First-principles data

Compound; Case; Theory; Remark; Bader charge on Hf in the ground state [e]; Final-state partial charge on Hf from Bader analysis, including the charge of the core hole [e]; Spread of the Hf 4f7/2 initial-state shifts across like atoms (highest minus lowest) [eV]
bare monoclinic HfO2(001); "surface Hf atom (bonded to 5 O, and to Cl of the adsorbate; 1.2 Å below the adsorbate-free surface's top heavy atom; one of 2 alike) beside reacted AlCl3 (split into AlCl2 (on Hf and O) and Cl (on Hf)), coverage 0.95 per nm²"; r2SCAN on r2SCAN+rVV10 geometries; "the surface is metastable, as it has a lower form; other products may be lower"; 2.55; 2.69; 0.20